{"formula": "Sb8O8BrCl3F4", "sg": "No. 1", "xc": "HSE", "computed minimum vertical gap between the valence and conduction bands [eV]": 4.30}
{"formula": "Zn2HfMo4N8", "sg": "No. 10", "xc": "r²SCAN", "net magnetization [μB/atom]": 0.0}